Computed values

| compound | symmetry | case | expt. | theory | remark | result |
|---|---|---|---|---|---|---|
| Cl2 Pb1 | Fm-3m, #225 | uniaxially strained by +3% along [110] | unstrained Cl2 Pb1 (orthorhombic, Pnma): band gap = 4.86 eV (5 K, from n=1 and n=2 excitons, assumed hydrogenic, exciton series) | DFT (LDA) | - | calculated VBM–CBM gap 2.99 eV |
| ordered Hf1.5Ti0.5AlC | P3m1, #156 | - | - | PET-MAD-S 1.6 (machine-learned potential) | - | V/N 15.8 A^3/atom |
| Se1 Te1 W1 | P-6m2, #187 | ε_biax = +2% in the (0001) plane | - | vdW-DF-cx | - | calculated minimum direct band gap 0.404 eV |
| Bi1 Ge1 Sb1 Te4 | I-4m2, #119 | - | Bi1 Ge1 Sb1 Te4 (trigonal, R-3m): band gap = 0.2 eV | HSE03 | doubtful: the step to a band edge, which was taken from another method's bands, may not hold here | calculated minimum direct band gap 0.223 eV |